First-principles data

1. Ti2CoAu [P4/mmm]: r2SCAN net magnetic moment μ 0.40 μB per atom
2. LaFe4Al8 [I4/mmm]: r2SCAN+rVV10 net magnetic moment μ 0.57 μB per atom
3. Ag2FeO4Zn [P2/m, No. 10], spin-parallel state: BEEF-vdW net magnetic moment μ 0.25 μB per atom
4. Pt2Se5Te3V2 [P3m1, No. 156], same cell size and shape as Ta2Pt2Se5Te3: LDA net magnetic moment μ 0.20 μB per atom
5. CoCr4GaS8 [F-43m, No. 216]: BEEF-vdW net magnetic moment μ 0.99 μB per atom
6. Co2PtCu4Al3 [P3m1]: r2SCAN net magnetic moment μ 0.33 μB per atom
7. BFe4U [P6/mmm, No. 191]: PBEsol (remark: doubtful) net magnetic moment μ 0.41 μB per atom
8. CrPt6Tl [P4/mmm, No. 123]: OFR2 net magnetic moment μ 0.32 μB per atom